{"formula": "amorphous HfO₂ with 6.7×10¹⁴ OH/cm²", "case": "trimethylindium adsorbed, in-plane cell area 1.19 nm²", "xc": "r²SCAN+rVV10", "remark": "one patch of a glass that a learned potential made", "shortest distance from the molecule's In to the surface's O [Å]": 2.34, "net Bader charge of the adsorbed molecule [e]": -0.05}